{"formula": "Bi₃O₂Se₃", "sg": "I4/mmm", "xc": "r2SCAN+rVV10", "m_e* in the ab plane [mₑ]": 0.15}
{"formula": "PtTiS₄", "sg": "C2/m", "xc": "r2SCAN+rVV10", "cell volume per atom [Å³ per atom]": 19}